We ran r²SCAN on orthorhombic ordered Hf₀.₅Zr₀.₅Ge₂ (Amm2, no. 38) and found that its colour CIELAB (L*) is 80, its colour CIELAB (a*) is 1, its colour CIELAB (b*) is 2 and its colour CIELAB (C*) is 2. When Ag3Mg4F12 (Im-3) is calculated with r²SCAN, the colour CIELAB (L*) is 30, the colour CIELAB (a*) is 0.00, the colour CIELAB (b*) is -8 and the colour CIELAB (C*) is 8. When orthorhombic Tm₂Ni₂Al (Immm, no. 71) is calculated with r²SCAN, the colour CIELAB (L*) is 79, the colour CIELAB (a*) is 1, the colour CIELAB (b*) is 3 and the colour CIELAB (C*) is 3. We ran r²SCAN on hexagonal NdCuAl (P-62m, no. 189) and found that its colour CIELAB (L*) is 79, its colour CIELAB (a*) is -1, its colour CIELAB (b*) is 2 and its colour CIELAB (C*) is 2.